Computed values

PBEsol gives ordered Ta0.5Nb0.5Co3 (space group #25) a magnetic moment per atom of 0.4 Bohr magnetons per atom.